Calculated properties

SnMg₃Te₄ (space group I-42m)
functional: DFT-PBEsol
remark: doubtful
CBM effective mass: 0.53 m_e

Zn₂Pb₂Se₃Te (space group Pm)
functional: DFT-HSE06
calculated E_gap: 1.38 eV